First-principles data

Calculations on the Σ81 (778)[1-10] symmetric tilt grain boundary in bcc Mo with r²SCAN yield a min. Mo-Mo interatomic distance, d_min of 2.39 Å.